oxygen vacancy with incorporated nitrogen near the interface between amorphous SiO2 and the amorphous InGaZnO4 beneath it, depth in a-InGaZnO4 = 2.2 Å, relative to interface 1 | DFT (r2SCAN) (remark: one site in one model; a metastable level in HSE06; the glass itself may hold the carrier; the passivant doesn't stay bonded at the defect; the defect moves or rebonds away from this site; a nearby site is lower; a lower state of another sort isn't counted; includes a wider rearrangement of the stack; an unsure charge correction; the same calculation in HSE06 missed its lab check) | thermodynamic charge-state transition energy (+5/+4) measured from the valence band top of amorphous InGaZnO4 1.02 eV